First-principles data

With RPBE//r²SCAN+rVV10, we obtain for the reaction Al* + 3 F* + 2 Al(CH3)3(g) → Al vacancy + 3 AlF(CH3)2(g) at a top Al atom (originally bonded to 3 F and 3 O) on α-Al2O3(0001) slab with a fluorinated surface holding 10.2 F per nm² (rebuilt surface geometry, in-plane cell area 1.37 nm²) (remark: r2SCAN+rVV10 missed its lab check on which materials etch; the starting site has a lower form; the surface has many rebuilt forms, and lower ones may exist) a total reaction energy per atom removed of 2.27 eV.

With rev-vdW-DF2//r²SCAN+rVV10, we obtain for the reaction Ni* + 2 Cl* + CH3CN(g) → Ni vacancy + NiCl2(CH3CN)(g) at a top Ni atom (originally bonded to 5 Cl) on (10-14) NiCl2 (lateral cell area of 1.44 nm²) (remark: not checked against measurements) a total reaction energy per atom removed of 1.95 eV.

Calculations on the reaction Zr* + 4 F* + 2 HCl(g) → Zr vacancy + ZrF2Cl2(g) + 2 HF(g) at a top Zr atom (originally bonded to 6 F) on ZrF4 (β polymorph), (-111) surface (lateral cell area of 1.80 nm²) with r²SCAN+rVV10 (remark: this method missed its lab check on which materials etch) yield a total reaction energy per atom removed of 3.14 eV.

With ωB97M-V//r²SCAN+rVV10, we obtain for the reaction Hf* + 4 F* + 2 Zn(C2H5)2(g) → Hf vacancy + HfF2(C2H5)2(g) + 2 ZnF(C2H5)(g) at a top Hf atom (originally bonded to already come out onto the surface, 6.3 Å from its site, and has 6 F) on fluorinated m-HfO2(-111) with 18.3 F/nm² (rebuilt surface geometry, in-plane cell area 1.31 nm²) (remark: r2SCAN+rVV10 missed its lab check on which materials etch; the surface has many rebuilt forms, and lower ones may exist; the surface is metastable, as it has a lower form) a total reaction energy per atom removed of 5.17 eV.

With rev-vdW-DF2//r²SCAN+rVV10, we obtain for the reaction Ti* + 4 F* + 2 Sn(acac)2(g) → Ti vacancy + TiF2(acac)2(g) + 2 SnF(acac)(g) at a top Ti atom (originally bonded to 4 O and 2 F) on fluorinated anatase TiO2(101) surface bearing 10.3 F per nm² (lateral cell area of 1.16 nm²) (remark: r2SCAN+rVV10 missed its lab check on which materials etch) a total reaction energy per atom removed of 2.45 eV.

Calculations on the etch reaction ZnF2(s) + 2 HNMe2(g) → Zn(NMe2)2(g) + 2 HF(g) of bulk ZnF2 in P42/mnm with ωB97M-V//r²SCAN+rVV10 (remark: only r2SCAN+rVV10 has a lab check's verdict) yield a total reaction energy per atom removed of 3.99 eV.

Calculations on the reaction Ir* + 2 HCl(g) + CO(g) → IrCl2(CO)(g) + H2(g) at the added Ir atom (originally bonded to 3 Ir) on Ir(111) with a single adatom (lateral cell area of 1.59 nm²) with RPBE//r²SCAN+rVV10 (remark: not checked against measurements; its electronic state is in doubt) yield a total reaction energy per atom removed of -1.01 eV.

With r²SCAN+rVV10, we obtain for the etch reaction LaF3(s) + 2 HNMe2(g) → LaF(NMe2)2(g) + 2 HF(g) of bulk LaF3 in P-3c1 a total reaction energy per atom removed of 7.60 eV.

With r²SCAN+rVV10, we obtain for the reaction Al* + 3 F* + CO(g) → Al vacancy + AlF3(CO)(g) at a top Al atom (originally bonded to 4 F and 2 O) on amorphous-phase AlOF (rebuilt surface geometry, in-plane cell area 1.39 nm²) (remark: not checked against measurements; one site of one small amorphous model) a total reaction energy per atom removed of 4.84 eV.

Calculations on the reaction Hf* + 4 F* + 2 HCOOH(g) → Hf vacancy + HfF2(HCOO)2(g) + 2 HF(g) at a top Hf atom (originally bonded to 6 F) on amorphous-phase HfF4 (lateral cell area of 1.39 nm²) with ωB97M-V//r²SCAN+rVV10 (remark: r2SCAN+rVV10 missed its lab check on which materials etch; one site of one small amorphous model) yield a total reaction energy per atom removed of 3.27 eV.

With HSE06-D3(BJ)//r²SCAN+rVV10, we obtain for the reaction Al* + 3 F* + HCl(g) → Al vacancy + AlF2Cl(g) + HF(g) at a top Al atom (originally bonded to 5 F) on amorphous AlF3 (1.39 nm² cell) (remark: r2SCAN+rVV10 missed its lab check on which materials etch; one site of one small amorphous model) a total reaction energy per atom removed of 4.08 eV.

With rev-vdW-DF2//r²SCAN+rVV10, we obtain for the reaction Ga* + 3 F* + 2 SiCl4(g) → Ga vacancy + GaFCl2(g) + 2 SiFCl3(g) at a top Ga atom (originally bonded to 5 F) on five-coordinate site of GaF3(01-12) (lateral cell area of 2.01 nm²) (remark: r2SCAN+rVV10 missed its lab check on which materials etch) a total reaction energy per atom removed of 2.00 eV.

With rev-vdW-DF2//r²SCAN+rVV10, we obtain for the etch reaction ZnCl2(s) + C2H6(g) → ZnCl(C2H5)(g) + HCl(g) of bulk ZnCl2 in Pna21 (remark: only r2SCAN+rVV10 has a lab check's verdict) a total reaction energy per atom removed of 2.64 eV.

Calculations on the etch reaction Cu(s) + Hhfac(g) + PMe3(g) → Cu(hfac)(PMe3)(g) + 0.5 H2(g) of bulk Cu crystal in Fm-3m with RPBE//r²SCAN+rVV10 (remark: only r2SCAN+rVV10 has a lab check's verdict) yield a total reaction energy per atom removed of -0.15 eV.

Calculations on the reaction Co* + 3 PF3(g) → Co(PF3)3(g) at the added Co atom (originally bonded to 3 Co) on Co(0001) with a single adatom (lateral cell area of 1.31 nm²) with r²SCAN+rVV10 (remark: not checked against measurements) yield a total reaction energy per atom removed of -0.66 eV.

Calculations on the reaction Hf* + 4 F* + 2 SiBr4(g) → Hf vacancy + HfF2Br2(g) + 2 SiFBr3(g) at a top Hf atom (originally bonded to 5 F and 1 O) on non-crystalline HfO2 with 6.7 F atoms per square nanometre (lateral cell area of 1.19 nm²) with r²SCAN+rVV10 (remark: this method missed its lab check on which materials etch; one patch of a glass that a learned potential made; the surface is metastable, as it has a lower form) yield a total reaction energy per atom removed of 3.58 eV.

Calculations on the reaction In* + 3 CH3COOH(g) → In vacancy holding 3 H + In(CH3COO)3(g) at a top In atom (originally bonded to 5 O) on clean In2O3(111) surface of the bixbyite phase (lateral cell area of 1.78 nm²) with HSE06-D3(BJ)//r²SCAN+rVV10 (remark: r2SCAN+rVV10 missed its lab check on which materials etch) yield a total reaction energy per atom removed of -0.80 eV.

With ωB97M-V//r²SCAN+rVV10, we obtain for the etch reaction ZrF4(s) + 4 HBr(g) → ZrBr4(g) + 4 HF(g) of bulk crystalline ZrF4 in C2/c (remark: only r2SCAN+rVV10 has a lab check's verdict) a total reaction energy per atom removed of 3.47 eV.

With r²SCAN+rVV10, we obtain for the reaction Ga* + 3 F* + 3 iPrOH(g) → Ga vacancy + Ga(OiPr)3(g) + 3 HF(g) at a top Ga atom (originally bonded to 3 F and 2 O) on fluorine-passivated β-Ga2O3(010) with 11.6 fluorine atoms per nm² (lateral cell area of 1.37 nm²) (remark: this method missed its lab check on which materials etch; the surface is metastable, as it has a lower form) a total reaction energy per atom removed of 5.64 eV.

With ωB97M-V//r²SCAN+rVV10, we obtain for the reaction Zn* + 2 HCl(g) + 2 THF(g) → Zn vacancy holding 2 H + ZnCl2(THF)2(g) at a top Zn atom (originally bonded to 3 O) on bare wurtzite ZnO(10-10) (1.34 nm² cell) (remark: not checked against measurements) a total reaction energy per atom removed of -2.89 eV.

Calculations on the etch reaction CdF2(s) + Hhfac(g) → CdF(hfac)(g) + HF(g) of bulk crystalline CdF2 in Fm-3m with rev-vdW-DF2//r²SCAN+rVV10 (remark: only r2SCAN+rVV10 has a lab check's verdict) yield a total reaction energy per atom removed of 2.23 eV.

With rev-vdW-DF2//r²SCAN+rVV10, we obtain for the reaction Mg* + 2 Cl* + Hhfac(g) → Mg vacancy + MgCl(hfac)(g) + HCl(g) at a top Mg atom (originally bonded to 5 Cl) on MgCl2(10-14) (1.56 nm² cell) (remark: r2SCAN+rVV10 missed its lab check on which materials etch) a total reaction energy per atom removed of 2.42 eV.

Calculations on the reaction Sc* + 3 F* + 3 SiCl4(g) → Sc vacancy + ScCl3(g) + 3 SiFCl3(g) at a top Sc atom (originally bonded to 5 F) on five-coordinate site of ScF3(100) (lateral cell area of 1.62 nm²) with rev-vdW-DF2//r²SCAN+rVV10 (remark: r2SCAN+rVV10 missed its lab check on which materials etch; the vacancy's form may be peculiar to r2SCAN+rVV10) yield a total reaction energy per atom removed of 4.13 eV.

Calculations on the etch reaction SrF2(s) + Hacnac(g) → SrF(acnac)(g) + HF(g) (acnac = 4-iminopent-2-en-2-olate) of bulk crystalline SrF2 in Fm-3m with rev-vdW-DF2//r²SCAN+rVV10 (remark: only r2SCAN+rVV10 has a lab check's verdict) yield a total reaction energy per atom removed of 4.22 eV.